r²SCAN+rVV10 gives pseudomorphic V on Cu(110) (3 monolayers) a workfunction of 4.04 eV, a shortest distance between the first layer and substrate Cu atoms of 2.58 Å, a Bader charge per atom in the first layer of 0.44 e, an abs(m_s) per atom in the topmost layer, Hirshfeld partitioning of 1.78 μB and a top-layer d-band centroid relative to the Fermi energy of 0.64 eV.
rev-vdW-DF2 predicts that an adlayer of TiCp on Si-terminated C54-TiSi2(111) (1.36 nm² cell) (remark: lies above a mixture of thinner and denser layers in rev-vdW-DF2) has a Φ(θ = 3.7 nm⁻²) of 3.87 eV and a mean Bader charge per adsorbate at 3.7 per nm² of 0.68 e.
r²SCAN+rVV10 gives H/Ir(111) with 1.3 H atoms nm⁻² adsorbed on the originally clean surface (0.76 nm² cell) (remark: this method missed its lab check on level shifts) a work function (WF) of 5.62 eV and a change in work function from the unmodified surface of -0.03 eV.
rev-vdW-DF2 gives an adlayer of Cp on Rh(211) (1.07 nm² cell) (remark: a forced packing, past saturation) a Φ(θ = 4.7 nm⁻²) of 4.31 eV and a mean Bader charge per adsorbate at 4.7 per nm² of -0.24 e.